First-principles data

With HISS, we obtain for Zn replacing Al in Co3PtAl4 (#123) (1-in-16 replacement) a density of states within about 0.4 eV of the Fermi energy of 0.243 states/eV per atom.
Calculations on Pb replacing Sn in a sheet of Sn2HfF8 (1-in-8 replacement) with HSE06 hybrid DFT (remark: doubtful) yield an E_vac − E_CBM of 1.4 eV.
Calculations on ZrNb3Ru (#160) with MS-PBEl yield a density of states within about 0.4 eV of the Fermi energy of 0.853 states/eV per atom.
Calculations on a (001)-oriented surface of ullmannite-type IrSbSe (thickness t = 6.2 Å) with HSE12 yield a calculated direct band gap of 1.137 eV.
Calculations on ordered ZrW0.5Mo1.5 (#166) with r2SCAN meta-GGA yield an a of 5.368 angstrom, a lattice parameter c of 13.24 angstrom, a volumetric mass density of 9.861 g/cm³, a ⟨dNN⟩ of 2.841 angstrom and a mean interatomic distance between molybdenum and its 6 nearest neighbouring atoms of 2.688 angstrom.
Calculations on Sn replacing Al in Ir7Al (#225) (1-in-4 replacement) with DFT-LDA yield a density of states within about 0.4 eV of the Fermi energy of 0.845 states/eV per atom.
With HSE06 hybrid DFT, we obtain for Sn replacing P (site 3 of 3) in In5AlP6 (#5) (1-in-18 replacement) a calculated maximum gap around the Fermi energy of 1.167 eV and a calculated HOMO-LUMO gap of 0.000 eV.
Calculations on NiAu5In4 (#2) with HSE06 hybrid DFT yield a density of states within about 0.4 eV of the Fermi energy of 0.326 states/eV per atom.
With r2SCAN meta-GGA, we obtain for a neutral In-site vacancy (next to 12 Cu, 3 In and 1 Mg) in MgCu8In3 (#156) (36-atom cell, μi = μi(pure element)) a formation energy of 1.3 eV.
With r2SCAN meta-GGA, we obtain for a (010)-oriented surface of V2CuGa (#11) (thickness t = 9.4 Å) a ⟨dNN⟩ of 2.481 angstrom, an extent of the slab's atomic coordinates along the surface normal of 7.949 angstrom and a minimum interatomic distance of 2.425 angstrom.
Calculations on Ta substituting for Nb in NbMo2CrC2 (P3m1) (1 in 4) with r2SCAN meta-GGA yield an a of 3.028 angstrom, a lattice parameter c of 9.215 angstrom, an avg. dopant–NN distance (3 neighbors) of 2.149 angstrom and a relative change in volume per atom of -0.100 %.
With HSE06 hybrid DFT, we obtain for Bi replacing Sn in A15 Mo3Sn (#223) (1-in-8 replacement) a density of states within about 0.4 eV of the Fermi energy of 0.459 states/eV per atom.
With MS-B86bl, we obtain for a neutral Fe-site vacancy in BaFeRhAs2 (#119) (cell size N_atoms = 25) a density of states within about 0.4 eV of the Fermi energy of 0.540 states/eV per atom.
Calculations on a (010)-oriented surface of ZnGePAs (#9) (thickness t = 15.7 Å) with WC (remark: doubtful: it includes the strain energy of another functional's geometry) yield a surface energy of 0.8 J/m2.
With HISS+SOC, we obtain for a (110)-oriented surface of NaBaHgBi (#216) (thickness t = 5.7 Å) a calculated direct band gap of 1.190 eV.
Calculations on ordered CoGe1.5Sn0.25Si0.25 (#8) with PET-OMat-S (machine-learned potential) yield a polycrystalline shear wave velocity of 2.642 km/s and a Debye temperature ΘD from the average sound velocity of 356.8 K.